Calculated properties

B2 CoAl (Pm$\bar{3}$m) by WC => N(E) within ~0.2 eV of E$_F$ 0.446 states/eV per atom, average electron speed at the Fermi level 3.136 10⁵ m/s
RbSrFe$_4$As$_4$ (C2/m), on the lattice of KSrFe4As4 by GGA-PBEsol => N(E) within ~0.2 eV of E$_F$ 0.788 states/eV per atom, spin polarization P close to the Fermi level -22.13 %, maximum site-projected spin moment 0.198 μB
RuNi (R$\bar{3}$m) by LDA => N(E) within ~0.2 eV of E$_F$ 1.311 states/eV per atom, average electron speed at the Fermi level 3.732 10⁵ m/s
Pb2HfRuO6 (P4/mmm), at 5 GPa by LAK => N(E) within ~0.2 eV of E$_F$ 0.208 states/eV per atom, spin polarization P close to the Fermi level -91.41 %, maximum site-projected spin moment 1.404 μB
Sr$_2$HfMnO$_6$ (P4/mmm) by GGA-PBEsol (remark: not the ground state; doubtful) => N(E) within ~0.2 eV of E$_F$ 0.148 states/eV per atom, spin polarization P close to the Fermi level 88.92 %
ZnGeN2 (P-6m2) by optB88-vdW (remark: doubtful) => N(E) within ~0.2 eV of E$_F$ 0.392 states/eV per atom
HfZr$_3$CN$_3$ (P3m1), +1.5% shear strain between [1-100] and [0001] by GGA-PBEsol => N(E) within ~0.2 eV of E$_F$ 0.264 states/eV per atom, strain-induced change in total energy 1.077 meV atom⁻¹, shear stress τ 1.917 GPa
TaW$_3$ (Pm$\bar{3}$n), +2% biaxial strain in the (110) plane by LDA => N(E) within ~0.2 eV of E$_F$ 0.679 states/eV per atom, strain-induced change in total energy 15.67 meV atom⁻¹, average in-plane stress (σ$_{xx}$ + σ$_{yy}$)/2 (tensile > 0) 7.680 GPa
B2 RuAl (Pm-3m), +1.6% uniaxial strain along [001], other dimensions held by GGA-PBEsol => N(E) within ~0.2 eV of E$_F$ 0.794 states/eV per atom, average electron speed at the Fermi level 5.551 10⁵ m/s, strain-induced change in total energy 3.381 meV atom⁻¹, uniaxial stress (+ tensile, − compressive) 5.227 GPa
SrBeTiPb$_2$ (P4/nmm) by GGA-PBE (remark: doubtful) => N(E) within ~0.2 eV of E$_F$ 0.659 states/eV per atom, maximum site-projected spin moment 1.035 μB
CdHgAsCl (P3m1), on the lattice of CdHgPCl by AM05 => N(E) within ~0.2 eV of E$_F$ 0.174 states/eV per atom, average electron speed at the Fermi level 3.803 10⁵ m/s
CdZnO2 (P-6m2) by MS2 => N(E) within ~0.2 eV of E$_F$ 0.020 states/eV per atom
ZrVWC2 (R3m), +2.4% biaxial strain in the (0001) plane by TPSS (remark: doubtful: the k-mesh, or the interpolation on it, may be too coarse) => N(E) within ~0.2 eV of E$_F$ 0.315 states/eV per atom
TiV$_2$Si$_6$ (C222) by PW91 => N(E) within ~0.2 eV of E$_F$ 0.349 states/eV per atom
MgAg$_2$ (C2/m) by GGA-PBE => N(E) within ~0.2 eV of E$_F$ 0.268 states/eV per atom
1T-RhTe$_2$ (P$\bar{3}$m1), +1.2% biaxial strain in the (0001) plane by r²SCAN+rVV10 => N(E) within ~0.2 eV of E$_F$ 0.531 states/eV per atom, average electron speed at the Fermi level 6.333 10⁵ m/s, strain-induced change in total energy 2.856 meV atom⁻¹, average in-plane stress (σ$_{xx}$ + σ$_{yy}$)/2 (tensile > 0) 1.514 GPa